Q: What does PBE give for Mg$_3$ZnSe$_4$ (space group P3m1, No. 156)?
A: The hole mass (harmonic mean over directions) is 0.430 m_e.

Task: estimate the PBE+D3 result for GeSiO4 (space group Pmn21) (+4.5% shear strain between [001] and [100]).
Answer: hole mass (harmonic mean over directions) 1.336 m_e

Q: What does RPBE give for Sr3Hf2SnO9 (space group P4/mmm) (+1.8% shear strain between [110] and [001])?
A: The hole mass (harmonic mean over directions) is 1.384 m_e.

Q: What does PBE+U give for GeCO$_4$ (space group F$\bar{4}$3m, No. 216) (remark: doubtful)?
A: The hole mass (harmonic mean over directions) is 1.944 m_e.

Task: estimate the r2SCAN+D3(BJ) result for LiOH (space group P4/nmm) (+2% biaxial strain in the (001) plane, other dimensions held).
Answer: hole mass (harmonic mean over directions) 1.899 m_e, energy relative to the unstrained cell 1.476 meV/atom and mean in-plane stress, positive in tension 2.146 GPa

Task: estimate the LDA result for AlBN$_2$ (space group Pmma, No. 51) (pressurized to 1.5 GPa) (remark: doubtful).
Answer: hole mass (harmonic mean over directions) 1.982 m_e

Q: What does PBE give for Cd$_2$SSe (space group P$\bar{4}$m2, No. 115) ((001)-plane biaxial strain: -3.6%, cell clamped out of plane)?
A: The hole mass (harmonic mean over directions) is 0.219 m_e, the energy relative to the unstrained cell is 26.82 meV/atom and the mean in-plane stress, positive in tension is -4.482 GPa.

Q: What does PBE give for CdInAlO$_4$ (space group R3m, No. 160) (-1% [0001] uniaxial strain) (remark: doubtful: the differences between the cells may be largely numerical noise or rounding)?
A: The hole mass (harmonic mean over directions) is 3.047 m_e.